Calculated properties

Task: estimate the PW6B95-D3(BJ)//ωB97X-D3(BJ) result for the gas-phase protolysis IrF6 + HI → IrF5I + HF (remark: the same calculation in ωB97M-V missed its lab check on activation energies; strong spin-orbit coupling is left out).
Answer: transition-state enthalpy at 298 K (relative to the separated reactants, quartet path, step 2 of 2) -2.3 kJ/mol